DFT results

Crystal & Space group & Theory & Remark & Result \\
\hline
VAu5 & P4/mmm & MACE-MPA-0 (machine-learned potential) & not the ground state & elastic modulus C44 30.01 GPa; Poisson's ratio (Hill) 0.402; v_L (polycrystal) 3.196 km/s; transverse sound velocity v_t of the polycrystalline aggregate 1.296 km/s; Θ_D (elastic) 168.9 K \\
BaSrGa & No. 216 & HISS & - & elastic modulus C44 6.16 GPa; Poisson's ratio (Hill) 0.289; v_L (polycrystal) 2.884 km/s; transverse sound velocity v_t of the polycrystalline aggregate 1.571 km/s; Θ_D (elastic) 148.6 K \\
MgCd3Zn2S6 & No. 156 & PET-MAD-S 1.6 (machine-learned potential) & - & elastic modulus C44 16.54 GPa; Poisson's ratio (Hill) 0.359; v_L (polycrystal) 4.647 km/s; transverse sound velocity v_t of the polycrystalline aggregate 2.180 km/s; Θ_D (elastic) 257.1 K \\
Ag2CuAl & P4mm & PET-MAD-S 1.6 (machine-learned potential) & doubtful: it relaxed to a cell whose proportions differ from the given one's by over 8% & elastic modulus C44 61.65 GPa; Poisson's ratio (Hill) 0.349; v_L (polycrystal) 4.096 km/s; transverse sound velocity v_t of the polycrystalline aggregate 1.973 km/s; Θ_D (elastic) 267.0 K \\
CsFeF6 & No. 166 & MACE-MPA-0+D3(BJ) (machine-learned potential) & doubtful: it relaxed to a cell whose proportions differ from the given one's by over 8% & elastic modulus C44 13.34 GPa; Poisson's ratio (Hill) 0.266; v_L (polycrystal) 3.398 km/s; transverse sound velocity v_t of the polycrystalline aggregate 1.920 km/s; Θ_D (elastic) 238.6 K \\
Mg2HfZrAu4 & No. 123 & PET-MAD-S 1.6 (machine-learned potential) & - & elastic modulus C44 22.89 GPa; Poisson's ratio (Hill) 0.399; v_L (polycrystal) 3.011 km/s; transverse sound velocity v_t of the polycrystalline aggregate 1.235 km/s; Θ_D (elastic) 157.0 K \\
Ir2InSn & No. 123 & PET-OMAD-S (machine-learned potential) & - & elastic modulus C44 57.46 GPa; Poisson's ratio (Hill) 0.352; v_L (polycrystal) 4.202 km/s; transverse sound velocity v_t of the polycrystalline aggregate 2.007 km/s; Θ_D (elastic) 262.8 K \\
LaCu3Si & P4mm & MACE-MPA-0 (machine-learned potential) & - & elastic modulus C44 48.67 GPa; Poisson's ratio (Hill) 0.298; v_L (polycrystal) 4.577 km/s; transverse sound velocity v_t of the polycrystalline aggregate 2.453 km/s; Θ_D (elastic) 314.9 K \\
TiPdZnAl & No. 216 & PBEsol & - & elastic modulus C44 88.12 GPa; direction-averaged Drude plasma frequency 4.304 eV; ⟨ρλ⟩ (orientational average) 12.65 10⁻¹⁶ Ω m²; Poisson's ratio (Hill) 0.373 \\
Cd2Zn2S3Se & P3m1 & PET-OMat-S (machine-learned potential) & - & elastic modulus C44 16.46 GPa; Poisson's ratio (Hill) 0.338; v_L (polycrystal) 4.225 km/s; transverse sound velocity v_t of the polycrystalline aggregate 2.091 km/s; Θ_D (elastic) 242.5 K \\
NaCuC2 & No. 123 & MACE-MPA-0 (machine-learned potential) & - & elastic modulus C44 5.60 GPa; Poisson's ratio (Hill) 0.273 \\
Mo2RuNi & No. 123 & PET-OMat-S (machine-learned potential) & - & elastic modulus C44 159.2 GPa; Poisson's ratio (Hill) 0.313; v_L (polycrystal) 6.220 km/s; transverse sound velocity v_t of the polycrystalline aggregate 3.243 km/s; Θ_D (elastic) 449.1 K \\